* FeB2 (space group P6/mmm), on the lattice of MoB2: rev-vdW-DF2+SOC net magnetic moment 0.92 μB per atom
* MnGeO3 ilmenite: optB88-vdW net magnetic moment 0.00 μB per atom
* samarium osmium germanide (SmOsGe3) (space group I4mm, #107), constrained to the LaOsGe3 lattice: optB88-vdW+U net magnetic moment 1.18 μB per atom
* S7 Se3 Sn3 V2 (space group P3m1, #156): TASK net magnetic moment 0.13 μB per atom